| compound | space group | method | remark | formation energy [eV atom⁻¹] | measured |
|---|---|---|---|---|---|
| Pt3Cu4 | R3m, no. 160 | r²SCAN | - | -0.09 | - |
| OsIn3 | P4_2/mnm, no. 136 | r²SCAN | - | -0.07 | - |
| C14H26PdO6 | P-1, no. 2 | r²SCAN+rVV10 | - | -0.37 | - |
| LaNiRhSn2 | P4/nmm, no. 129 | r²SCAN | - | -0.72 | - |
| PbHgSSe | P3m1, no. 156 | GGA-PBEsol | - | -0.21 | - |
| Li3ClI2 | Imm2, no. 44 | GGA-PBEsol | - | -1.52 | - |
| Ni2Ge | P-62m | HSE | doubtful: it relaxed to a cell whose proportions differ from the given one's by over 8% | -0.35 | Ni2Ge (Pnma): formation enthalpy = -0.383 eV/atom |
| CoAu5Ga2Bi2 | P3m1, no. 156 | GGA-PBEsol | - | 0.03 | - |